DFT results

Crystal, Space group, System, Functional, Remark, Result
the aqueous equilibrium [Ba(H2O)9]²⁺ + C2H3O2⁻ ⇌ [Ba(C2H3O2)(H2O)7]⁺ + 2 H2O, -, "ligand, in any protonation state: acetate", PBE0-D3(BJ)/SMD//B3LYP-D4 with 12 explicit outer waters, the same calculation in ωB97M-V/SMD missed its lab check; the method's mean absolute error on like measurements is 2.2 log units, log10 of the binding constant at 25 °C 1.7
SiMe3(OEt) adsorbed on amorphous SiO2 with 4.1 OH per nm², -, "adsorbed without dissociation, 0.69/nm²", ωB97M-V//r2SCAN+rVV10, "the same calculation in r2SCAN+rVV10 missed its lab check; one small patch, and a learned potential made the glass; the surface is metastable, as it has a lower form", adsorption energy (negative if bound) -1.07 eV
gas-phase ion-pair formation e⁻ + C6H5Br → C6H4Br⁺ (SMILES Brc1[c]cccc1) + H⁻ + e⁻, -, parent molecule: bromobenzene, r2SCAN-D4//ωB97X-D3(BJ), not checked against measurements, thermochemical threshold energy at 0 K 12.53 eV
GaSnSr, "P63/mmc, #194", after r2SCAN structural relaxation, LAK + Boltzmann transport with a constant mean free path, the same calculation in r2SCAN missed its lab check; so anisotropic that a polycrystal's value can lie far from the mean, ordinary weak-field Hall coefficient at 295 K (negative if electron-like) (field along a) -31.2 ×10⁻¹⁰ m³/C; ordinary weak-field Hall coefficient at 295 K (negative if electron-like) (field along c) -3.10 ×10⁻¹⁰ m³/C; ordinary weak-field Hall coefficient at 295 K (negative if electron-like) (averaged over directions) -21.8 ×10⁻¹⁰ m³/C
wurtzite-type GaN with yttrium substituted on 41.7% of the cation sites, -, "σ = 0, monodomain, single SQS configuration, Ga28Y20N48", DFT (PBEsol), not checked against measurements, "piezoelectric constant e33 2.07 C/m²; piezoelectric constant e31 -0.64 C/m²; piezoelectric constant e15 -0.35 C/m²; piezoelectric constant e31,f of a clamped film -1.99 C/m²"
F in place of one N atom 4.3 Å below the TiN(100) surface, -, -, BEEF-vdW on rescaled rev-vdW-DF2 geometries, the same calculation in rev-vdW-DF2 missed its lab check on pure metals, "substitution energy (F taken from gaseous HF minus ½ H2, N returned to gaseous NH3 minus 3/2 H2) 1.45 eV"
"TS3 (aqueous Si–Ge cleavage by OH⁻, Si(OH)3-GeH3 cluster model of SiGe)", -, "3 further explicit waters, etchant at 1 mol/L, associative path; at this point: H transfer", ωB97M-V/SMD//B3LYP-D4, -, intrinsic atomic orbital charge on the central Si 1.90 e; intrinsic atomic orbital charge on the leaving Ge -0.08 e
Rh2Si, "Pnma, #62", "(100)-oriented surface, outer planes as cut: Rh/Rh/Si/Si at depths of 0.0/0.7/1.1/1.4 Å, axes: 5.5 × 3.9 × 7.4 Å", optB88-vdW//rev-vdW-DF2, not checked against measurements, work function 4.76 eV
gaseous SiCl2(C2H4), -, name: dichloro(ethylene)silicon, PBE0-D3(BJ)//ωB97X-D3(BJ), not checked against measurements, vertical ionization energy 9.34 eV; adiabatic ionization energy 8.41 eV; adiabatic electron affinity (the anion is rearranged) 0.68 eV; anion vertical detachment energy (the anion is rearranged) 2.56 eV
CH3(a) → CH2(a) + H(a) on HfN(100)-Hf/N, -, -, rev-vdW-DF2, this method missed its lab check; the program warned about an electronic state, activation barrier from the adsorbed reactant 1.55 eV
amorphous Ga-Zn oxide (Ga:Zn = 1:1), -, "O atom (neighbours Ga at 1.89 Å (which has 4 O), Ga at 1.94 Å (5 O), Zn at 1.99 Å (3 O), Zn at 2.18 Å (4 O); 2.5 Å from the defect) at an O vacancy (charge 0; the missing O was bonded to 1 Ga and 3 Zn; nearest metals Zn at 1.5 Å, Ga at 1.7 Å, Zn at 1.8 Å, Zn at 2.5 Å and Ga at 3.3 Å)", LAK ΔSCF on r2SCAN geometries, not checked against measurements; a learned potential made the glass, core-level O 1s binding-energy shift (relative to its element's mean in the defect-free film) 0.23 eV
WCl5 adsorbed on W(110), -, -, rev-vdW-DF2, "this method missed its lab check on binding energies; some starts fell apart, so it may be short-lived", harmonic free energy of adsorption at 10 Pa (200 °C) -4.25 eV; harmonic free energy of adsorption at 10 Pa (300 °C) -3.96 eV; harmonic free energy of adsorption at 10 Pa (400 °C) -3.68 eV
nickel substituted for silicon at the (101) twin boundary in MnP-structured NiSi, -, solute coverage of 0.99 nm⁻², DFT (r2SCAN), a lower structure may exist, "shortest Ni-Si distance 2.32 Å; shortest Ni-Ni distance 2.34 Å; Bader charge of the Ni solute -0.17 e; expansion normal to the boundary, relative to the clean one 0.00 Å"
Si(100) 2×1 with both atoms of every dimer bearing one H, -, "etch step (*Si)2(*SiH)SiH + HBr(g) → (*Si)2SiHBr + *SiH2 (HBr breaking the Si-Si dimer bond), 1.18 nm² supercell", transition-state theory on r2SCAN+rVV10, this method missed its lab check on barriers, "log10 of the rate of crossing the barrier in s⁻¹ (from the gas at 1 Torr, per free site, 25 °C) -13.8; log10 of the rate of crossing the barrier in s⁻¹ (from the gas at 1 Torr, per free site, 250 °C) -6.6; log10 of the rate of crossing the barrier in s⁻¹ (from the gas at 1 Torr, per free site, 600 °C) -2.6; log10 of the rate constant of crossing the barrier in s⁻¹ (from the adsorbed state, 25 °C) -7.2"
amorphous In-Ga-Zn oxide (In:Ga:Zn = 1:3:6), -, "O atom (bonded to 1 Ga and 3 Zn; 3.92 Å from the defect) at interstitial H (charge -1; as H on metal; nearest metals Zn at 1.7 Å, Zn at 1.7 Å, Zn at 2.9 Å, Ga at 3.0 Å and Zn at 3.3 Å)", DFT (r2SCAN), "not checked against measurements; a learned potential made the glass; usually not the lowest form at this charge; includes a lasting rearrangement of the glass; without the cell's charged background, about 0.2 eV higher per unit of positive charge; with the core hole its sign may differ", initial-state O 1s binding-energy shift (relative to its element's mean in the defect-free film) -0.05 eV; initial-state O 1s binding-energy shift (relative to the same atom without the defect) -0.14 eV
amorphous InGaZnO4 (cooled at 3 K/ps), -, "O atom (of a hydroxyl; neighbours In at 2.08 Å (which has 6 O), In at 2.16 Å (5 O); H at 0.981 Å; 0.98 Å from the defect) at interstitial H (charge -1; as a hydroxyl; nearest metals Ga at 2.4 Å, Ga at 2.4 Å, In at 2.6 Å, In at 2.7 Å and In at 2.9 Å)", HSE06 on r2SCAN geometries, "such values missed their lab check; a learned potential made the glass; metals trap two of the electrons, and in HSE06 such forms are almost never as stable as charge +1; the sign means little, as η is near 1", quadrupole coupling C_Q of ¹⁷O 6.77 MHz; field-gradient asymmetry η 0.83
hafnium zirconate, "P21, #4", "Zn atom occupying a Hf lattice site (Zn_{Hf}), chemically ordered alloy", hybrid DFT (HSE06), the host's gap may be too narrow, transition level above valence band (0/-2) 1.41 eV; transition level below conduction band (0/-2) 4.34 eV
beta-trisilicon tetranitride, "P63/m, #176", "C-H pair (C_{Si}–H_{i}), μ_tot(q = -2) = 1 μB, μ_tot(q = -3) = 0 μB, q = -2 in a metastable atomic configuration", hybrid DFT (HSE06), one charge is never the lowest (negative U), mass-weighted displacement ΔQ between the charge states (-2/-3) 4.11 amu^½ Å; largest displacement of an atom between the charge states (-2/-3) 0.46 Å
"the aqueous cleavage of the Zn-O bond of Zn(OH)(H2O)2-OZn(OH)(H2O)2 (a cluster model of an oxide of In, Ga, Zn or Sn, such as IGZO or ITO) by H3PO4", -, "3 further explicit waters, etchant at 1 mol/L, a path on which the metal first binds the new group", ωB97M-V/C-PCM//B3LYP-D4, "this method missed its lab check; the metal has fewer neighbors than in many solids, so may react far more easily than its film; the metal may hold too few waters; ωB97M-V's barriers on metals are below measured ones; forms with a further bridge, which can be much lower, were left out", "Gibbs energy barrier at 25 °C (largest rise from the reactants or any minimum reached first) 38.7 kJ/mol; log10 of the Eyring rate per bond in s⁻¹ (25 °C, 1 mol/L of etchant) 6.0"
"H/β-Mo2N(001) (single adatom, clean surface)", -, -, RPBE, not checked against measurements, adsorption energy from the free atom (negative if bound) -2.578 eV
the aqueous cleavage of the Si-O bond of Si(OH)2(O⁻)-OSiH3 (a cluster model of SiO2 in an alkali) by F⁻, -, "3 further explicit waters, etchant at 1 mol/L, associative path", ωB97M-V/C-PCM//B3LYP-D4, this method missed its lab check; continuum solvation is poor at so high a charge, "Gibbs energy of the reactant complex relative to the separated reactants (25 °C) 1.5 kJ/mol; Gibbs energy of the first transition state relative to the separated reactants (Si-F forms, 25 °C) 49.5 kJ/mol; Gibbs energy of the intermediate relative to the separated reactants (adduct, 25 °C) 41.2 kJ/mol; Gibbs energy of the second transition state relative to the separated reactants (Si-O breaks, 25 °C) 48.8 kJ/mol; Gibbs energy of the product complex relative to the separated reactants (25 °C) 10.9 kJ/mol"
O interstitial in an amorphous ZrO2 stack between TiN(001) electrodes with 5.2 nm⁻² excess O, -, "electrode side of interface 1, 2.3 Å from the interface, 8.6×10¹³ /cm²", DFT (PBEsol), one site in one model; the defect moves or rebonds away from this site; includes a wider rearrangement of the stack; another form of the defect shifts it differently; only its sign was checked against measurements, shift of the electron barrier (positive if the effective work function rises) -0.08 eV
"Si(NH2)(OH)2-NHSiH3 + H2O reaction in aqueous solution (Si–N cleavage, silicon nitride cluster model)", -, "3 additional explicit water molecules, pure water, associative mechanism", PBE0-D3(BJ)/SMD//B3LYP-D4, "this method missed its lab check; in ωB97M-V/SMD it lies below a neighboring minimum, so is no barrier from that side", "Gibbs energy of the third transition state relative to the separated reactants (H transfer, 25 °C) 23.0 kJ/mol; Gibbs energy of the fourth transition state relative to the separated reactants (Si-N breaks, 25 °C) 15.5 kJ/mol"
an O vacancy with added 2 F near the interface of amorphous Al2O3 on amorphous InGaZnO4, -, 0.2 Å into the amorphous InGaZnO4 from interface 1, hybrid DFT (HSE06), one site in one model; a lower structure may be missing; includes a wider rearrangement of the stack; not checked against measurements, binding energy (positive if bound) relative to 2 separate atoms of interstitial F 6.3 Å into the amorphous InGaZnO4 (Fermi level at the CBM of amorphous InGaZnO4) 1.63 eV
titanium disilicide, "Fddd, #70", "solute Sn atoms, rich conditions defined by equilibrium with the elemental solids or by vacancy formation energies falling to zero, other intermetallic or compound phases disregarded", RPBE on r2SCAN geometries, the same calculation in r2SCAN missed its lab check, "equilibrium activation energy of diffusion by Si vacancies, from its most stable site (Ti-rich) 2.03 eV; equilibrium activation energy of diffusion by Si vacancies, from its most stable site (Si-rich) 2.80 eV"
elemental ruthenium, "Fm-3m, #225", "Sn_Ru at the (111) intrinsic stacking fault, relative to the bulk site", RPBE on rescaled r2SCAN geometries (VASP), not checked against measurements; the reference site may not be converged, "site energy (1.1 Å from the fault's middle, in hexagonal stacking) 0.734 eV; site energy (3.2 Å from the fault's middle, in cubic stacking) 0.207 eV; site energy (5.4 Å from the fault's middle, in cubic stacking) -0.069 eV"
one Cd atom on free-standing pristine monolayer 1H-WSe2, -, at the transition state for passing through, r2SCAN+rVV10, -, deformation energy of the sheet 6.55 eV
(-111)-oriented monoclinic HfO2 after surface hydroxylation (2.3 × 10¹⁴ terminal and 2.3 × 10¹⁴ bridging OH groups/cm²), -, "C atom (bonded to H, N and C) of intact adsorbed pyrrole, adsorbate coverage of 0.76 per nm²", r2SCAN ΔSCF on r2SCAN+rVV10 geometries, not checked against measurements, "core-level C 1s binding-energy shift (relative to C bonded to H, N and C in gaseous pyrrole) -0.44 eV; initial-state part of the C 1s shift (relative to C bonded to H, N and C in gaseous pyrrole) 0.87 eV; final-state (screening) part of the C 1s shift (relative to C bonded to H, N and C in gaseous pyrrole) -1.31 eV"
hafnon (hafnium(IV) silicate), -, "H interstitial (H_{i}), charge +1, atom: Si with 4 O at 1.60 to 1.71 Å, 2.2 Å from the defect", r2SCAN ΔSCF, such values missed their lab check; the frozen core may make Si's shifts 10 to 20% too large, core-level Si 2p binding-energy shift (relative to the perfect crystal) 0.89 eV; initial-state part of the Si 2p shift (relative to the perfect crystal) 0.85 eV; final-state (screening) part of the Si 2p shift (relative to the perfect crystal) 0.04 eV
reaction [NbO(OH)3(H2O)2] + H4SiO4 ⇌ [NbO(H3SiO4)(OH)2(H2O)2] + H2O in aqueous solution, -, "ligand, in any protonation state: silicate", ωB97M-V/SMD//B3LYP-D4 with 12 explicit outer waters, "not checked against measurements, and ωB97M-V/SMD's mean absolute error on binding constants is 1.8 log units", log10 of the equilibrium constant at 25 °C 2.7; standard Gibbs energy of reaction at 25 °C -15.6 kJ/mol
freestanding (001)-oriented nonpolar Pbcn ZrO2 thin film with a thickness of 2 cation layers, -, "indices based on a 5.0 × 5.6 × 5.2 Å unit cell, bare surfaces", r2SCAN+rVV10, "not checked against measurements; the Pbcn crystal isn't quite a minimum; the film left that phase as it relaxed, and what it became depends on the search; the k-mesh can miss a band edge", ionisation energy (mean of both faces) 7.13 eV; electron affinity (mean of both faces) 2.62 eV; computed band gap (counting any surface states) 4.51 eV
gaseous InCl3(PMe3), -, name: trichloro(trimethylphosphine)indium, binary-encounter-Bethe (BEB) theory on Hartree-Fock orbitals with an ωB97M-V threshold, not checked against measurements, total electron-impact ionization cross section at 70 eV 24.0 Å²; total electron-impact ionization cross section at 100 eV 23.2 Å²; total electron-impact ionization cross section at 200 eV 18.4 Å²; total electron-impact ionization cross section at 500 eV 10.8 Å²; total electron-impact ionization cross section at 1000 eV 6.57 Å²